Computed values

- N on O's site near the interface of amorphous Al2O3 on amorphous InGaZn4O7, 2.3 Å into the amorphous Al2O3 from interface 1, at a site bonded to 4 Al: HSE (remark: one site in one model; this method missed its lab check) (0/-1) charge transition level above the VBM of amorphous InGaZn4O7 1.90 eV, E_CBM(a-InGaZn4O7) − ε(0/-1) 0.58 eV, (0/-1) charge transition level above the VBM of amorphous Al2O3 1.87 eV, E_CBM(a-Al2O3) − ε(0/-1) 3.56 eV
- substitutional C on an O site near the amorphous HfO2/amorphous InGaZn4O7 interface, at a depth of 3.7 Å in amorphous InGaZn4O7 from interface 1: HISS (remark: one site in one model; the glass itself may hold the carrier; a nearby site is lower; a lower state of another sort isn't counted; includes a wider rearrangement of the stack; an unsure charge correction; the same calculation in HSE06 missed its lab check) (+6/+4) charge transition level above the VBM of amorphous InGaZn4O7 0.43 eV